| formula | system | method | remark | result |
|---|---|---|---|---|
| Li adatom on free-standing graphene with a H-passivated six-atom pore (one ring missing), one H on each of the 6 rim atoms | at the site where it adsorbs | r2SCAN+rVV10 | this method missed its lab check | distance from the sheet's mid-plane 1.65 Å |
| one Ni atom on free-standing pristine monolayer 1H-MoS2, at 6% biaxial tension | where it lands | r2SCAN+rVV10 | this method missed its lab check | distance from the sheet's mid-plane 1.81 Å |
| single V adatom on a free-standing pristine 1H-MoSe2 monolayer | at the site where it adsorbs | r2SCAN+rVV10 | this method missed its lab check | distance from the sheet's mid-plane 2.96 Å |
| one Au adatom on free-standing 1L 1H-MoS2 with one substitutional Nb (Nb_Mo) | TS for passing through the sheet | r2SCAN+rVV10 | - | distance from the sheet's mid-plane 0.00 Å; QTAIM charge of Au -0.16 e; Hirshfeld magnetic moment of Au 0.00 μB; total magnetization 0 μB; r_min(Au–S) 2.35 Å; r_min(Au–Mo) 2.44 Å |
| one Pt atom on free-standing monolayer 1H-TaS2 with one Ta vacancy | at its deepest site | rev-vdW-DF2 | - | distance from the sheet's mid-plane 0.00 Å; QTAIM charge of Pt 0.18 e; Hirshfeld magnetic moment of Pt 0.00 μB; total magnetization 0 μB; r_min(Pt–S) 2.45 Å |
| one Ag atom on free-standing pristine monolayer 1H-WS2 | where it lands | r2SCAN+rVV10 | this method missed its lab check | distance from the sheet's mid-plane 3.66 Å |
| single Al atom on suspended 1H-MoS2 monolayer with a nearest opposite-face pair of S vacancies at 6% biaxial tension | at the site where it adsorbs | r2SCAN+rVV10 | this method missed its lab check | distance from the sheet's mid-plane 1.18 Å |
| single Li atom on free-standing pristine h-BN monolayer | at the site where it adsorbs | r2SCAN+rVV10 | this method missed its lab check | distance from the sheet's mid-plane 2.47 Å |
| single Ag atom on free-standing ML 1H-MoS2 with a pair of nearest-neighbour vacant S columns | TS for passing through the sheet | r2SCAN+rVV10 | - | distance from the sheet's mid-plane 0.12 Å; QTAIM charge of Ag 0.01 e; Hirshfeld magnetic moment of Ag 0.10 μB; total magnetization 1 μB; r_min(Ag–Mo) 2.38 Å; r_min(Ag–S) 2.61 Å |
| single Hf adatom on a free-standing pristine 1H-WSe2 monolayer | at the site where it adsorbs | r2SCAN+rVV10 | this method missed its lab check | distance from the sheet's mid-plane 3.35 Å |
| one Rh atom on free-standing monolayer 1H-MoTe2 with one Mo vacancy | where it lands | r2SCAN+rVV10 | this method missed its lab check | distance from the sheet's mid-plane 2.60 Å |
| one Bi atom on free-standing pristine monolayer 1H-WSe2 | where it lands | r2SCAN+rVV10 | this method missed its lab check | distance from the sheet's mid-plane 4.82 Å |
| single Mo atom on a pristine graphene monolayer without a substrate | TS for passing through the sheet | r2SCAN+rVV10 | - | distance from the sheet's mid-plane 0.49 Å; QTAIM charge of Mo 1.44 e; r_min(Mo–C) 1.94 Å; ΔE_def(sheet) 13.12 eV |
| single Co atom on freestanding pristine monolayer 1T-PtSe2 | TS for passing through the sheet | r2SCAN+rVV10 | - | distance from the sheet's mid-plane 0.00 Å; QTAIM charge of Co 0.71 e; Hirshfeld magnetic moment of Co 2.10 μB; total magnetization 3 μB; r_min(Co–Se) 2.27 Å; r_min(Co–Pt) 2.30 Å |
| Mg adatom on free-standing graphene with a F-passivated six-atom pore (one ring missing), one F on each of the 6 rim atoms | at the site of strongest binding | r2SCAN+rVV10 | a lower state that displaces an atom of the sheet isn't counted | distance from the sheet's mid-plane 0.00 Å; QTAIM charge of Mg 1.80 e; Hirshfeld magnetic moment of Mg 0.00 μB; total magnetization 0 μB; r_min(Mg–F) 1.94 Å |
| one Mo atom on free-standing monolayer h-BN with a single B vacancy, at 6% biaxial tension | TS for passing through the sheet | r2SCAN+rVV10 | - | distance from the sheet's mid-plane 0.00 Å; QTAIM charge of Mo 1.53 e; Hirshfeld magnetic moment of Mo 2.43 μB; total magnetization 3 μB; r_min(Mo–N) 1.91 Å; ΔE_def(sheet) 0.50 eV |
| single Ni atom on freestanding 1T-HfS2 monolayer with two S vacancies at nearest sites on opposite faces | at the site where it adsorbs | r2SCAN+rVV10 | this method missed its lab check | distance from the sheet's mid-plane 1.00 Å |
| single Rh atom on suspended h-BN monolayer with a tetravacancy centred on one N whose 6 edge atoms are each terminated by one H | at the site of strongest binding | r2SCAN+rVV10 | - | distance from the sheet's mid-plane 1.56 Å; QTAIM charge of Rh 0.03 e; Hirshfeld magnetic moment of Rh 0.92 μB; total magnetization 1 μB; r_min(Rh–B) 2.12 Å; r_min(Rh–N) 2.29 Å |
| one Ru atom on free-standing pristine monolayer 1H-MoTe2 | at the transition state for passing through | r2SCAN+rVV10 | - | distance from the sheet's mid-plane 2.21 Å; QTAIM charge of Ru -0.23 e; Hirshfeld magnetic moment of Ru 0.97 μB; total magnetization 2 μB; r_min(Ru–Mo) 2.33 Å; r_min(Ru–Te) 2.48 Å |
| one Sb atom on a free-standing 1H-MoS2 monolayer with a top-bottom S vacancy pair at the closest possible separation | TS for passing through the sheet | r2SCAN+rVV10 | - | distance from the sheet's mid-plane 0.00 Å; QTAIM charge of Sb -0.10 e; Hirshfeld magnetic moment of Sb 0.00 μB; total magnetization 1 μB; r_min(Sb–Mo) 2.50 Å; ΔE_def(sheet) 4.99 eV |
| individual K atom on a free-standing 1H-TaS2 membrane with a single-atom Ta vacancy | TS for passing through the sheet | rev-vdW-DF2 | - | distance from the sheet's mid-plane 0.00 Å; QTAIM charge of K 0.67 e; Hirshfeld magnetic moment of K 0.00 μB; total magnetization 0 μB; r_min(K–S) 2.84 Å; r_min(K–Ta) 3.33 Å |
| individual Na atom on a free-standing 1H-TaS2 membrane with a single-atom Ta vacancy | TS for passing through the sheet | rev-vdW-DF2 | - | distance from the sheet's mid-plane 1.55 Å; QTAIM charge of Na 0.81 e; Hirshfeld magnetic moment of Na 0.00 μB; total magnetization 0 μB; r_min(Na–S) 2.49 Å; ΔE_def(sheet) 1.00 eV |
| one Mo atom on a free-standing 1H-MoS2 monolayer with a top-bottom S vacancy pair at the closest possible separation | at the site where it adsorbs | r2SCAN+rVV10 | this method missed its lab check | distance from the sheet's mid-plane 1.86 Å |
| single Nb atom on suspended monolayer h-BN with a six-atom nanopore (one ring missing) | at the site where it adsorbs | r2SCAN+rVV10 | this method missed its lab check | distance from the sheet's mid-plane 0.00 Å |
| one Na atom on free-standing monolayer 1H-MoTe2 with one Mo vacancy | where it lands | r2SCAN+rVV10 | this method missed its lab check | distance from the sheet's mid-plane 3.93 Å |
| one Ni atom on free-standing monolayer 1H-MoSe2 with one Mo vacancy | at the transition state for passing through | r2SCAN+rVV10 | - | distance from the sheet's mid-plane 0.00 Å; QTAIM charge of Ni 0.41 e; Hirshfeld magnetic moment of Ni 0.00 μB; total magnetization 0 μB; r_min(Ni–Se) 2.32 Å; r_min(Ni–Mo) 2.84 Å |
| one Ar atom on free-standing monolayer h-BN with a four-atom hole (one N and its three neighbours) whose 6 rim atoms each carry one H | in its physisorption well | r2SCAN+rVV10 | - | distance from the midplane of the sheet 2.53 Å; distance to the centre of the defect measured parallel to the sheet 1.49 Å; QTAIM charge of Ar 0.00 e; shortest distance between the guest Ar and the H atoms of the sheet 2.84 Å; shortest distance between the guest Ar and the B atoms of the sheet 3.56 Å; largest sheet-atom displacement 0.03 Å |
| one Sb atom on free-standing pristine monolayer GaSe | at the transition state for passing through | r2SCAN+rVV10 | - | distance from the sheet's mid-plane 0.61 Å; QTAIM charge of Sb -0.34 e; Hirshfeld magnetic moment of Sb 0.23 μB; total magnetization 1 μB; r_min(Sb–Ga) 2.52 Å; ΔE_def(sheet) 4.95 eV |
| individual V atom on a free-standing 1H-MoS2 membrane with a single-atom Mo vacancy | at the site of strongest binding | r2SCAN+rVV10 | - | distance from the sheet's mid-plane 0.00 Å; QTAIM charge of V 1.48 e; Hirshfeld magnetic moment of V 0.40 μB; total magnetization 1 μB; r_min(V–S) 2.36 Å; r_min(V–Mo) 3.18 Å |
| one Co atom on a free-standing graphene membrane with an O-substituted one-ring nanopore (6 C atoms missing, 6 rim atoms replaced by O) | at the site where it adsorbs | r2SCAN+rVV10 | this method missed its lab check | distance from the sheet's mid-plane 0.47 Å |
| one Sn atom on free-standing monolayer h-BN with a single B vacancy | where it lands | r2SCAN+rVV10 | this method missed its lab check | distance from the sheet's mid-plane 1.41 Å |
| single Y atom on suspended h-BN monolayer with a tetravacancy centred on one N whose 6 edge atoms are each terminated by one H | at the site where it adsorbs | r2SCAN+rVV10 | this method missed its lab check | distance from the sheet's mid-plane 2.50 Å |